DFT results

- CaYNi2As2 (space group P-3m1, no. 164): r2SCAN meta-GGA average QTAIM atomic volume of Ca 13.6 Å³, average QTAIM atomic volume of Y 14.9 Å³, average QTAIM atomic volume of Ni 16.8 Å³, average QTAIM atomic volume of As 25.0 Å³
- Ba2LuInSe5 (space group Cmc21, no. 36): r²SCAN+rVV10 G-modulus 23.7 GPa, E-modulus 59.6 GPa, Poisson's ratio ν 0.26, density 6.04 g cm⁻³, incompressibility K 40.3 GPa, universal anisotropy factor A_U 0.44
- C4H10CaN2O10 (space group C2/c, no. 15): r²SCAN+rVV10 effective electron mass in the c direction 3.8 m0, electron effective mass m* parallel to the reciprocal axis a* 12 m0, electron effective mass along b 13 m0
- BaGeV2O8 (space group P-3, no. 147): r2SCAN meta-GGA electron DOS effective mass 4.5 m0, effective density of states for electrons at room temperature 2.4e+20 per cm³, energy difference between the first and second conduction bands 0.32 eV, hole effective mass m_p* 3.1 m0, m_dh* 12 m0, hole effective density of states (Nv) at room temperature 1e+21 per cm³
- Sc2Cu2Sn (space group Cmmm): r2SCAN meta-GGA atomic volume 18.2 Å3/atom
- Gd2B4O9 (space group P-1): r2SCAN meta-GGA 24 component of the elastic stiffness tensor in Voigt notation -35.4 GPa, 25 component of the elastic stiffness tensor in Voigt notation 1.9 GPa, 26 component of the elastic stiffness tensor in Voigt notation -11.6 GPa, 34 component of the elastic stiffness tensor in Voigt notation -12.8 GPa, 35 component of the elastic stiffness tensor in Voigt notation -5.1 GPa, 36 component of the elastic stiffness tensor in Voigt notation -10.4 GPa
- Mg2Ni6BC (space group Fm-3m, no. 225): r2SCAN meta-GGA first-neighbor distance r(Ni–C) 1.87 Å, first-neighbor distance r(Ni–B) 1.93 Å, first-neighbor distance r(Mg–Ni) 2.69 Å
- Ta4MoAs4 (space group I4/m, no. 87): r2SCAN meta-GGA real part of the dielectric function at 633 nm 4.4, imaginary permittivity ε″ at 633 nm 20
- Ba2Cr2OSe2F2 (space group I4/mmm, no. 139): r2SCAN meta-GGA dip position in the reflection spectrum 440 nm, reflectivity at the bottom of the spectral dip 18 %
- AgAu12Al6 (space group R-3, no. 148): r2SCAN meta-GGA bare plasma frequency ω_pl 4.64 eV, Fermi velocity v_F (rms) 7.14 ×10⁵ m/s, λ × ρ_0 17.4 ×10⁻¹⁶ Ω m², lowest free-carrier plasma energy 4.57 eV, maximum Drude plasma frequency 4.76 eV, ρ_0λ along the best axis 16.1 ×10⁻¹⁶ Ω m²
- Pd15AuBi4 (space group P4/mmm, no. 123): r2SCAN meta-GGA color coordinate L* 85, CIELAB a* 0.00, CIE b* 2, C* (CIELAB color) 2
- RbRuBrCl6 (space group P1): r²SCAN+rVV10 ΔE_hull 55 meV/atom, E_coh 2.87 eV per atom, density 3.10 g cm⁻³
- C13H19NO4S (space group P21, no. 4): HSE06 hybrid DFT calculated E_g (direct) 4.87 eV, calculated band gap including spin-orbit coupling 4.87 eV
- NiBO3 (space group R-3c, no. 167): r²SCAN+U atomic volume 8.4 Å3/atom
- C5H8N2O (space group P-1, no. 2): r²SCAN+rVV10 principal component of the electric field gradient at the oxygen site -13.7 ×10²¹ V/m², O-site field-gradient asymmetry parameter 0.41, absolute value of the nuclear quadrupole coupling constant of oxygen 8.48 MHz, maximum oxygen nuclear quadrupole resonance (NQR) frequency 2.47 MHz
- SrCa2PdPt8 (space group R-3m, no. 166): r2SCAN meta-GGA average interband ε₂ between 800 and 2500 nm 45